First-principles data

According to r2SCAN meta-GGA, Y2Pd4Ga3Ge (space group P-4m2) has an interband part of Im ε(ω) at a photon energy of 3 eV of 7.4 and an interband part of Im ε(ω) at a photon energy of 5 eV of 6.9.
At the r2SCAN meta-GGA level, La2Si (space group P-62m) shows a mean atomic volume of 29 Å3/atom.
According to r2SCAN meta-GGA, Sc3Pt4Zn (space group P4/mmm) has an average net Bader charge per Sc atom of 1.68 e, an average net Bader charge per Pt atom of -1.38 e and an average net Bader charge per Zn atom of 0.49 e.
At the r2SCAN meta-GGA level, Zr6CoZn (space group I4/mmm) shows a spectral reflectance R(λ) at 450 nm of 53 %, a spectral reflectance R(λ) at 550 nm of 56 %, a spectral reflectance R(λ) at 633 nm of 60 % and a spectral reflectance R(λ) at 650 nm of 60 %.
According to r²SCAN+rVV10, CaIn2Bi2 (space group I4/mmm) has an interband part of Im ε(ω) at a photon energy of 0.5 eV of 24, an interband part of Im ε(ω) at a photon energy of 0.75 eV of 26, an interband part of Im ε(ω) at a photon energy of 1 eV of 26, an interband part of Im ε(ω) at a photon energy of 1.25 eV of 26, an interband part of Im ε(ω) at a photon energy of 1.5 eV of 37 and an interband part of Im ε(ω) at a photon energy of 2 eV of 17.
According to r2SCAN meta-GGA, Nb4MoRh5 (space group Pmmm) has a CIELAB lightness L* of 84, a CIELAB a* of -1, a CIELAB b* (+ yellow, − blue) of 0.00 and a chroma (C*_ab) of 1.
According to r2SCAN meta-GGA, Y3BiO3 (space group C2/m) has a 46 component of the elastic stiffness tensor in Voigt notation of 1.8 GPa.
According to r2SCAN meta-GGA, Hf3Ir5B2 (space group P4/mbm) has an average net Bader charge per Hf atom of 1.91 e, an average net Bader charge per Ir atom of -1.13 e and an average net Bader charge per B atom of -0.04 e.
At the r2SCAN meta-GGA level, Cs2CdFe(CN)6 (space group Fm-3m) shows an EFG asymmetry parameter η at the N site of 0.00, a magnitude of C_Q(N) of 2.74 MHz and a maximum nitrogen nuclear quadrupole resonance (NQR) frequency of 2.05 MHz.
According to r2SCAN meta-GGA, MnPdCuAu (space group I-4m2) has a ρλ along the worst axis of 21.7 ×10⁻¹⁶ Ω m².
At the r²SCAN+rVV10 level, Cu(NH3)2Cl2 (space group Cmcm) shows an E_form of -0.6 eV/atom. In experiments on Cu(NH3)2Cl2 (phase not stated), the formation enthalpy is -491 kJ/mol, or -0.463 eV/atom (single crystal).
According to r²SCAN+U, Ca3Co4O9 (space group P1) has an average volume of calcium atoms by Bader partitioning of 12.2 Å3, an average volume of cobalt atoms by Bader partitioning of 9.7 Å3 and an average volume of oxygen atoms by Bader partitioning of 15.0 Å3.